First-principles data

When oxygen vacancy (V_O) close to the interface between amorphous Al₂O₃ and amorphous InGaZn₄O₇ (at a depth of 5.1 Å in amorphous Al₂O₃ from interface 2, 3-fold coordinated by Al) is calculated with hybrid DFT (HSE06) (remark: one site in one model; one charge is only metastable; a lower structure may be missing; this method missed its lab check; includes rebonding), the Franck–Condon (vertical) transition level from charge +1 to +2, above E_v of a-InGaZn₄O₇ is 1.53 eV, the lattice relaxation energy following the vertical +1 → +2 transition is 2.98 eV and the configuration-coordinate difference ΔQ between the +2 and +1 charge states is 9.1 amu^½ Å.